Simulation summary

DFT-HSE06 run on Ca3Au2AgIn3 (P31m, no. 157) finished: density of states N(E) averaged over approximately EF ± 0.4 eV = 0.424 states/eV per atom
DFT-r2SCAN run on Nb3B2 (P4/mbm), Ga substituting for B, 1 in 12 finished: density of states N(E) averaged over approximately EF ± 0.4 eV = 0.314 states/eV per atom